Within PBEsol, the (110) surface of CaMgAuIn [Cmc21] (8.2 Å film) is found to have a work function Φ of 3.97 eV.
the (10-11) Zr6Mn7 surface [No. 166] (8.4 Å film) was studied in HSE06 (remark: doubtful: the cells may be in different spin or electronic states, so their differences needn't come from the stated change), where its magnetization M equals 1.41 Bohr magnetons per atom.